Simulation summary

Within r2SCAN+rVV10, interstitial C in zinc-blende InSb (F-43m) is found to have a distance between C and its nearest neighbor Sb in the 0 charge state of 2.17 Å.